Simulation summary

- SrAg8Al4 in I4/mmm: r2SCAN theoretical energy band gap 0.00 eV
- SrNiIr in Imma: r²SCAN+rVV10 theoretical energy band gap 0.00 eV
- Mg2NbN3 in C2/c: G0W0 with spin-orbit coupling theoretical energy band gap 2.01 eV
- ordered Sn0.875Ge0.125O2 in Immm, spin-restricted: r²SCANh theoretical energy band gap 2.78 eV
- GdBiS3 in R3c: HSE06 theoretical energy band gap 2.37 eV
- indium gallium zinc oxide in R3m: r2SCAN theoretical energy band gap 1.77 eV [experiment: ZnInGaO4 (phase not stated): band gap = 3.4 eV]
- Y6Bi17CrO36 in P1: HSE06 theoretical energy band gap 3.29 eV
- ScSe3 in P21/m: vdW-DF-cx theoretical energy band gap 0.00 eV